Computed values

At the r2SCAN+rVV10 level, Ir(111) bonded to Ta2O5(111) (B-type pentoxide structure) (remark: this method failed a lab check: a work of adhesion's change between two substrates) shows a work of separation of 1.32 J/m^2, a W_ad (capped at 2γ_metal) of 1.32 J/m^2 and a Young–Dupré contact angle of 123 °.

At the r2SCAN+rVV10 level, MoP(10-11)/BaAg5(10-10) shows a work of separation of 1.94 J/m^2, a smallest cross-interface atomic separation of 2.77 Å and a contact potential difference of 1.87 eV.

At the r2SCAN+rVV10 level, δ-NbN(100)/Sr2NI(10-14) (remark: this method failed a lab check: work of separation) shows a work of separation of 1.14 J/m^2.

According to r2SCAN+rVV10, NbGa3(101)/SrSn2As2(0001) has a work of separation of 1.44 J/m^2, a smallest cross-interface atomic separation of 2.70 Å and a contact potential difference of 0.739 eV.

According to r2SCAN+rVV10, Al(111)/ZrRh3(111) has a work of separation of 4.82 J/m^2, a smallest cross-interface atomic separation of 2.49 Å and a contact potential difference of -0.484 eV.

At the r2SCAN+rVV10 level, Pm-3m HoHg(111) on P4/nmm NaMgAs(001) (remark: this method failed a lab check: work of separation) shows a work of separation of 0.987 J/m^2.

At the r2SCAN+rVV10 level, OsP2(010)/BeF2(10-10) shows a work of separation of 0.940 J/m^2, a smallest cross-interface atomic separation of 2.21 Å and an interface dipole of -1.26 eV.

According to r2SCAN+rVV10, Hf2Ge(101)/Cu(110) has a work of separation of 3.28 J/m^2, a smallest cross-interface atomic separation of 2.41 Å and a contact potential difference of -1.02 eV.

At the r2SCAN+rVV10 level, Au(100)/Hf2N2S(01-11) (remark: this method failed a lab check: work of separation) shows a work of separation of 1.20 J/m^2.

At the r2SCAN+rVV10 level, Fm-3m Ag(100) on P4/mmm TiAlN2(001) [rock salt (100)] shows a work of separation of 1.94 J/m^2, a smallest cross-interface atomic separation of 2.51 Å and a contact potential difference of 2.62 eV.

According to r2SCAN+rVV10, Fm-3m HfO2(111) on C2/m ZnV2O6(201) has a work of separation of 1.07 J/m^2, a smallest cross-interface atomic separation of 1.94 Å and an interface dipole of -1.25 eV.

According to r2SCAN+rVV10, IrO2(110)/K2HgO2(001) (remark: this method failed a lab check: work of separation) has a work of separation of 0.552 J/m^2.

According to r2SCAN+rVV10, RbLaO2(0001)/ε-GaSe(0001) has a work of separation of 0.224 J/m^2, a smallest cross-interface atomic separation of 3.75 Å and an interface dipole of -2.21 eV.

According to r2SCAN+rVV10, Na(100)/Zr3Te(110), coincidence cell 2 has a work of separation of 1.09 J/m^2, a smallest cross-interface atomic separation of 3.12 Å and a contact potential difference of -0.909 eV.

At the r2SCAN+rVV10 level, Ag(111)/SrMg2Bi2(0001) (remark: this method failed a lab check: work of separation) shows a work of separation of 1.21 J/m^2.

According to r2SCAN+rVV10, Mg3Sb2(0001)/Sr2Ta2O7(010) has a work of separation of 1.07 J/m^2, a smallest cross-interface atomic separation of 2.01 Å and an interface dipole of 0.353 eV.

At the r2SCAN+rVV10 level, BaNb4O6(001)/BaAg5(0001) shows a work of separation of 1.56 J/m^2, a smallest cross-interface atomic separation of 2.71 Å and a contact potential difference of 0.144 eV.

According to r2SCAN+rVV10, R-3m NaHoS2(10-14) on P63/mmc WSe2(0001) has a work of separation of 0.327 J/m^2, a smallest cross-interface atomic separation of 3.54 Å and an interface dipole of 0.0216 eV.

At the r2SCAN+rVV10 level, trigonal La2O3(0001)/CdTe(100) shows a work of separation of 0.447 J/m^2, a smallest cross-interface atomic separation of 2.27 Å and an interface dipole of -0.889 eV.

At the r2SCAN+rVV10 level, FeAl6(100)/TiC(100) shows a work of separation of 2.62 J/m^2, a smallest cross-interface atomic separation of 2.00 Å and a contact potential difference of -0.678 eV.

At the r2SCAN+rVV10 level, Sb2Te3(0001)/Cu2CdGeS4(010) shows a work of separation of 0.281 J/m^2, a smallest cross-interface atomic separation of 3.48 Å and an interface dipole of -0.0426 eV.

At the r2SCAN+rVV10 level, RuS2(100)/NaMgF3(101) shows a work of separation of 0.663 J/m^2, a smallest cross-interface atomic separation of 2.59 Å and an interface dipole of 0.0480 eV.

According to r2SCAN+rVV10, PdCoO2(0001)/Mo(111), coincidence cell 3 has a work of separation of 5.08 J/m^2, a smallest cross-interface atomic separation of 2.39 Å and a contact potential difference of 0.295 eV.

According to r2SCAN+rVV10, Ni2In3(01-11)/tetragonal YSi2(001) has a work of separation of 1.95 J/m^2, a smallest cross-interface atomic separation of 2.21 Å and a contact potential difference of -0.261 eV.